Calculated properties

Within GW (G0W0 from r²SCAN), C2H3AuClN (space group P21/m) (at 2 GPa) is found to have a theoretical E_gap of 5.0 eV. Pt2CoPdNi4Si4 (space group Pmm2) was studied in HSEsol, where its theoretical E_gap equals 0.0 eV.